Simulation summary

one K atom on free-standing monolayer 1H-WS2 with two S vacancies, one in each face and as close as they can be, where it lands, in a periodic sheet of 79 atoms by HSE06+rVV10 on r2SCAN+rVV10 geometries → highest filled level relative to the vacuum (on the atom's side) -4.49 eV, lowest empty level relative to the vacuum (on the atom's side) -3.57 eV
BHF₂ on Mo(321) by detailed balance with unit sticking on r2SCAN+rVV10//rev-vdW-DF2 (remark: the same calculation in rev-vdW-DF2 missed its lab check on binding energies) → log10 of the desorption rate constant in s⁻¹ (200 °C) 1.8, log10 of the desorption rate constant in s⁻¹ (300 °C) 4.3, log10 of the desorption rate constant in s⁻¹ (400 °C) 6.1
an isolated pair of neutral He and Bi atoms, lowest electronic state found, classical scattering by the repulsive part of the potential, by centre-of-mass energy by scalar-relativistic CCSD(T) (remark: not checked against measurements) → momentum-transfer cross section (at 100 eV) 2.02 Å², momentum-transfer cross section (at 300 eV) 1.03 Å², momentum-transfer cross section (at 1000 eV) 0.436 Å², momentum-transfer cross section (at 3000 eV) 0.172 Å²
polar dissociation of an isolated Se(CF₃)Cl molecule to SeCl⁻ and CF₃⁺ by electron impact by ωB97M-V//ωB97X-D3(BJ) (remark: not checked against measurements) → thermochemical threshold energy at 0 K 9.06 eV